| Formula | Symmetry | Case | Method | Phonon MFP at 10% thermal conductivity accumulation [nm] | Phonon MFP at 50% thermal conductivity accumulation [nm] | Phonon MFP at 90% thermal conductivity accumulation [nm] |
|---|---|---|---|---|---|---|
| C | Fd-3m, no. 227 | 300 K, relaxation-time approximation | PBEsol (partly with r2SCAN force constants) + Boltzmann transport (3- and 4-phonon and isotope scattering) | 240 | 530 | 14000 |